First-principles data

We ran HSE06 on a Va_{Hf}^× center in ordered Hf0.5Zr0.5O2 (I41md) (supercell size: 24 atoms) and found that its computed largest gap near E_F is 2.445 eV, its computed energy of the lowest unoccupied state relative to the highest occupied state is 2.301 eV, its total magnetic moment per cell is 4 Bohr magnetons and its maximum local spin moment is 0.839 Bohr magnetons. We ran r2SCAN on a Zn_{In} center in LiInSi2O6 pyroxene (1/4 substitution) and found that its computed largest gap near E_F is 4.531 eV and its computed energy of the lowest unoccupied state relative to the highest occupied state is 0.048 eV. As measured, undoped ZrSiO4 (body-centred tetragonal, I41/amd) has a band gap of 6.5 eV (approximate experimental value). When a Ge_{Si} center in zircon (ZrSiO4) (1/6 substitution) is calculated with HSE06, the computed largest gap near E_F is 6.459 eV and the computed energy of the lowest unoccupied state relative to the highest occupied state is 6.459 eV. Measurements on undoped Mg3Pb3P2TeO14 (trigonal, P321) find a band gap of 4.96 eV. We ran PBEsol on a N_{O} center (site 3 of 3) in Mg3Pb3P2TeO14 (P321) (1/28 substitution) (remark: doubtful) and found that its computed largest gap near E_F is 2.729 eV.